{"compound": "Mo2 W3", "space_group": "C2/m", "system": "-1.6% biaxial strain in the (001) plane", "method": "r2SCAN meta-GGA", "longest distance from W to its first shell of neighbours [Å]": 2.743, "strain normal to the (001) plane [%]": 1.260}
{"compound": "W2CoB2", "space_group": "Immm", "system": "at 2 GPa", "method": "DFT (PBEsol)", "longest distance from W to its first shell of neighbours [Å]": 2.841, "change in volume [%]": -0.544}